- alpha-silver gallium oxide, W substitutional on Ga (WGa), 1 out of 7: r2SCAN (remark: doubtful: the moment doesn't fit the electron count, so bands are partly filled on this k-mesh) net spin moment of the cell 2.344 μB, largest spin moment on one atom 1.715 μB
- beta-zinc orthoarsenite: optB86b-vdW (remark: doubtful: it includes the strain energy of another functional's geometry) energy of formation -1.5 eV per atom